Calculated properties

1. LiZnP (lithium zinc phosphide) in F4̄3m, (110)-oriented surface, 10.2 Å thick film: PBE ionisation energy 4.15 eV